At the DFT (PBE) level, a Sn-on-As substitution (site 2 of 3) in ordered InP<sub>0.25</sub>As<sub>0.75</sub> (#35) (8.33% Sn) shows a theoretical gap between filled and empty levels of 0.000 eV.

According to DFT (PBE), WMoS3Te (P3m1) has a theoretical gap between filled and empty levels of 0.198 eV.

At the PBE0 level, a neutral missing Ga atom (next to 1 N and 3 P) in GaAlNP (#156) (under -1% of biaxial strain in the (0001) plane (on the ordered crystal's own axes), 32-atom cell) shows a theoretical gap between filled and empty levels of 0.000 eV.

According to hybrid DFT (HSE06), P substituting for O (next to 1 Zr) in Pb2ZrTiO6 (P4mm) (8.33% P) has a theoretical gap between filled and empty levels of 0.000 eV.